| formula | symmetry | theory | result |
|---|---|---|---|
| lanthanum manganese nitride La₃Mn₂N₅ | Immm | r2SCAN meta-GGA | largest spin moment within a sphere 2.90 μB |
| lanthanum chromium carbide La₂CrC₂ | C2/m | r2SCAN meta-GGA | largest spin moment within a sphere 0.61 μB |
| AgTi2Te4 | P-1 | r2SCAN+rVV10 | largest spin moment within a sphere 0.52 μB |
| WOF₃ | C2/m | r2SCAN+U+rVV10 | largest spin moment within a sphere 0.42 μB |
| Mg4MnSe5 | Cm | r2SCAN+rVV10 | largest spin moment within a sphere 4.29 μB |
| potassium scandium neptunium oxide K₂ScNp₃O₁₂ | C2/m | r2SCAN+U | largest spin moment within a sphere 0.96 μB; mean spin splitting in the top 1 eV of filled states 0.020 eV; mean spin splitting in the bottom 1 eV of empty states 0.022 eV; best other order less best altermagnet -0.1 meV per magnetic atom |
| Gd-Ni-Zn compound GdNiZn | P-62m | r2SCAN meta-GGA | largest spin moment within a sphere 7.09 μB |
| indium chromium telluride InCr₃Te₃ | P6₃/m | r2SCAN meta-GGA | largest spin moment within a sphere 3.47 μB |
| Cs4FeO4 | P21/c | r2SCAN+U | largest spin moment within a sphere 3.08 μB; best other order less best altermagnet -0.4 meV per magnetic atom |
| Mn-Cu-Au compound MnCu₂Au₆ | C2/m | r2SCAN meta-GGA | largest spin moment within a sphere 4.19 μB |
| sodium osmium fluoride NaOsF₆ | Fm-3m | r2SCAN meta-GGA | largest spin moment within a sphere 1.41 μB |
| KMnVS3 | Cmcm | r2SCAN meta-GGA | largest spin moment within a sphere 3.64 μB; best other order less best altermagnet -52 meV per magnetic atom |
| Hf2Mn3Ru | P63/mmc | r2SCAN meta-GGA | largest spin moment within a sphere 2.92 μB; best other order less best altermagnet -27 meV per magnetic atom |
| Mn-Fe compound Mn₂Fe | I4/mmm | r2SCAN meta-GGA | largest spin moment within a sphere 3.31 μB |
| BiMgIrO6 | P-31c | r2SCAN meta-GGA | largest spin moment within a sphere 0.82 μB |
| Zn2FeSbO6 | R3 | r2SCAN+U | largest spin moment within a sphere 4.00 μB |
| CrMoO₄F | P4/nmm | r2SCAN+U | largest spin moment within a sphere 2.38 μB |
| scandium cobalt silicide Sc₂Co₃Si₅ | C2/c | r2SCAN meta-GGA | largest spin moment within a sphere 0.49 μB |
| Ti-Pt-Ga compound Ti₆Pt₅Ga | C2/m | r2SCAN meta-GGA | largest spin moment within a sphere 0.65 μB; best other order less best altermagnet -41 meV per magnetic atom |
| V-Co-Zn compound VCo₄Zn₃ | I4/mmm | r2SCAN meta-GGA | largest spin moment within a sphere 1.30 μB; best other order less best altermagnet -45 meV per magnetic atom |
| cobalt gallium iodide CoGa₂I₈ | C2/m | r2SCAN+U+rVV10 | largest spin moment within a sphere 2.63 μB |
| manganese tetrafluoride | P2₁/c | r2SCAN+U+rVV10 | largest spin moment within a sphere 2.35 μB; best other order less best altermagnet -0.2 meV per magnetic atom |
| plutonium platinum silicide PuPt₂Si₂ | P4/nmm | r2SCAN meta-GGA | largest spin moment within a sphere 4.94 μB |
| SrLa(BO3)2 | C2/c | r2SCAN meta-GGA | largest spin moment within a sphere 0.15 μB; best other order less best altermagnet -6.7 meV per magnetic atom |